Zn8S5SeTe2 (P3m1), neutral Se-on-S antisite (site 2 of 5), 48-atom cell, from the pure elements by mBEEF (remark: doubtful: it includes the strain energy of another functional's geometry) -> defect formation energy 0.34 eV
MnP-type PdSi (Pnma), As substituting for Si, 1 in 16 by r2SCAN meta-GGA -> density of states within about 0.4 eV of the Fermi level 0.281 states/eV per atom
tetragonal NaBTiO4 (100) (I-4, #82), 12.3 Å thick film by HISS -> ionization energy 6.61 eV
NbCo2 (Fd-3m) by HSE06 hybrid DFT -> density of states within about 0.4 eV of the Fermi level 0.870 states/eV per atom
HfZrVS6 (R3) by PBEsol+SOC -> density of states within about 0.2 eV of the Fermi level 0.530 states/eV per atom, largest spin moment on one atom 1.038 μB, largest orbital moment on one atom, in size 0.018 μB
monoclinic In3Al2N3As2 (Cm, #8), neutral vacancy on the N sublattice (V_N) (site 2 of 3), supercell of 30 atoms by r2SCAN meta-GGA -> largest shift of a host atom 0.278 Å
hexagonal La6In2Al (P-62m, #189) by DFT (PBEsol) -> elastic constant C33 51.14 GPa, elastic constant C44 19.83 GPa, Poisson's ratio (Hill average) 0.383, longitudinal speed of sound in a polycrystal 3.026 km/s, transverse speed of sound in a polycrystal 1.319 km/s, elastic Debye temperature 140.5 K
VSn2, thin (0001)-oriented layer, thickness ~7 Å, Pb replacing the outermost Sn atoms by DFT (PBEsol) -> net moment 0.92 μB/atom
monoclinic Hf3ZrS7Te (Pm, #6), neutral Zr-on-Hf antisite (Zr_Hf) (next to 4 S), relative to the pure elements, supercell of 24 atoms by r2SCAN+D3(BJ) -> defect formation energy -0.04 eV
rhombohedral Ca2Rh3Pt (R-3m, #166), Mg substituting for Ca (Mg_Ca), 1-in-8 replacement by DFT (PBEsol) -> density of states within about 0.4 eV of the Fermi level 0.831 states/eV per atom
monoclinic MoAl4 (Cm, #8), Ni substituting for Al (Ni_Al) (site 2 of 7), 1-in-24 replacement by GAM -> density of states within about 0.4 eV of the Fermi level 0.485 states/eV per atom
tetragonal ordered Ba0.25Sr0.75S (110) (P4/mmm, #123), 15.2 Å thick film by HISS -> calculated band gap 3.68 eV
Zr5Ga3, thin (101)-oriented layer, thickness ~7 Å, Al replacing the outermost Ga atoms by N12 -> density of states within about 0.2 eV of the Fermi level 1.242 states/eV per atom
monoclinic Au2Ag3 (C2/m, #12) by r2SCAN meta-GGA -> energy of formation -0.07 eV/atom
orthorhombic SnO2 (Pnma, #62) by HSE06 hybrid DFT -> calculated band gap 2.68 eV; vs experiment: SnO2 (tetragonal, P42/mnm): band gap = 3.6 eV
rhombohedral Be2Zn5S4Se3 (R3m, #160) by optPBE-vdW -> calculated widest gap near the Fermi level 2.015 eV, calculated gap between filled and empty levels 2.015 eV
Zr3S2Se3Te, neutral vacancy on the Zr sublattice (V_Zr) (next to 4 S and 2 Se) in a sheet, supercell of 27 atoms by HSE06 hybrid DFT -> height between the outermost atoms 3.664 Å, mean outward shift of the defect site's first shell of neighbours 0.350 Å, largest shift of a host atom 1.214 Å
hexagonal Ag6InSn (P-6m2, #187), Ga substituting for Sn (Ga_Sn), 1-in-6 replacement by r2SCAN+SOC -> density of states within about 0.4 eV of the Fermi level 0.279 states/eV per atom
tetragonal AgCu (110) (P4/mmm, #123), 4.1 Å thick film by r2SCAN meta-GGA (remark: doubtful) -> work function 4.45 eV
tetragonal Mn4Al3Zn (I4/mmm, #139) by DFT (PBEsol) -> density of states within about 0.4 eV of the Fermi level 0.620 states/eV per atom, spin polarisation near the Fermi level -33.72 %, shear modulus (Hill average) 83.80 GPa, Young's modulus (Hill average) 209.8 GPa, highest zone-centre vibration of the computed cell 387.8 cm⁻¹, largest spin moment on one atom 2.432 μB
tetragonal Zr2Co2Au (P4/mbm, #127) by SevenNet-l3i5 (machine-learned potential) -> bulk modulus 146 GPa
tetragonal SrRu2SiP (100) (I4mm, #107), 8.2 Å thick film by HSE06 hybrid DFT -> density of states within about 0.2 eV of the Fermi level 0.405 states/eV per atom
tetragonal PdIn2 (I4/mcm, #140), neutral interstitial Pd (Pd_i), supercell of 24 atoms by MS1 -> density of states within about 0.4 eV of the Fermi level 0.400 states/eV per atom
SrCuFeCoF8 (Cmm2) by TM -> net moment 0.67 μB/atom
InCu3O2 (Pccm), neutral Cu-on-In antisite, 24-atom cell, from the pure elements by r2SCAN meta-GGA -> defect formation energy 0.94 eV
monoclinic Sn4GeSi9 (Cm, #8), neutral vacancy on the Si sublattice (V_Si) (site 8 of 9), relative to the pure elements, supercell of 42 atoms by r2SCAN meta-GGA (remark: doubtful: a label or description may not fit the structure that was computed) -> defect formation energy 1.50 eV
cubic Sc2RuNi (Fm-3m, #225), neutral Ni-on-Ru antisite (Ni_Ru), relative to the pure elements, supercell of 32 atoms by PET-OMat-S (machine-learned potential) -> defect formation energy 0.16 eV
WMo (P4/nmm), (100) surface, 6.7 Å film by MACE-MPA-0 (machine-learned potential) -> surface energy 3.03 J/m2
In3Ga2As3Sb2 (Imm2) by PET-MAD-S 1.6 (machine-learned potential) -> energy of formation -0.30 eV/atom
orthorhombic SrCuO2, Ru substituting for Cu (Ru_Cu), 1-in-8 replacement by BLYP (remark: doubtful: it includes the strain energy of another functional's geometry) -> substitution energy 0.50 eV
VIr8Ni2 (C2/m), (100) surface, 19.5 Å film by r2SCAN meta-GGA -> mean distance to the nearest neighbour 2.593 Å, distance between the film's outermost nuclei 18.55 Å, shortest distance between two atoms 2.504 Å
trigonal WTi2C2Si (P3m1, #156), Mn substituting for Ti (Mn_Ti) (site 3 of 4), 1-in-16 replacement by MACE-MPA-0 (machine-learned potential) -> substitution energy 1.34 eV